HSE06 predicts that trigonal indium monoantimonide (InSb) (P3m1, no. 156) has a calculated largest spacing between adjacent energy levels near the Fermi level of 0.387 eV and a calculated HOMO-LUMO energy gap ΔE_HL of 0.387 eV. In the lab, InSb (cubic, F-43m) shows a band gap of 0.18 eV (300 K).

HISS gives the (010) surface of CuP4 (P21/c) (7.3 Å film) an electron work function of 5.54 eV.